Calculated properties

Within r2SCAN, TiAu3 (Pmmn, #59) is found to have a highest magnetic moment on any atom of 0.56 Bohr magnetons, a μ_0M of 0.00 T, a magnitude of the spin polarization at the Fermi level of 0.0 % and a magnetic energy difference ΔE = E_other − E_FM (lowest-energy other order) of -23 meV per magnetic atom. Within the Bethe-Salpeter equation (on r2SCAN's bands), ZrSn(BO3)2 (R-3, #148) (gap: G0W0) is found to have an E_b^BSE (lowest singlet exciton) of 0.630 eV, a first bright exciton energy above S_1 of 0.000 meV, a first bright exciton's total oscillator strength of 3.45 per nm³, a lowest bright exciton oscillator strength for optimally polarised light of 5.2 per nm³ and an exciton singlet–triplet splitting of 409.1 meV. Nb3CAs2 (P63/mmc, #194) (wavelength: 633, thickness: 10) was studied in r2SCAN+rVV10, where its lowest principal plasma energy equals 3.45 eV, its ratio of the second-largest to the largest principal plasma energy equals 1, its optical reflectance for 633 nm light equals 50 %, its −ε′/ε″ (633 nm) equals 0.00, its L* value equals 75 and its a* equals 1. RaAu2 (P6/mmm, #191) was studied in anisotropic Eliashberg theory in r2SCAN, where its anisotropic Eliashberg T_c (r2SCAN) equals 0.0 K.